Simulation summary

Ti₃O₃N₂ in Cmcm, orthorhombic by HSE06 -> cell volume per atom 11.3 A^3/atom
Ga₇CuTa₁₆C₄ in R3m, rhombohedral by r2SCAN -> cell volume per atom 14.8 A^3/atom
W₃B₄ in Immm, orthorhombic by r2SCAN -> cell volume per atom 9.6 A^3/atom
Al₂NiDy₂Ca₂Sr₂O₁₁ in C2/m, monoclinic by r2SCAN -> cell volume per atom 12.1 A^3/atom
V3Ru5CuGe in R3m by r2SCAN -> cell volume per atom 13.2 A^3/atom
Ni₄ZrScB₄C₂ in P4mm, tetragonal by r2SCAN -> cell volume per atom 10.1 A^3/atom
TiOF₂ in P4bm, tetragonal by r2SCANh -> cell volume per atom 13.8 A^3/atom
CoFe₂ in P3̄m1, trigonal by r2SCAN -> cell volume per atom 11.5 A^3/atom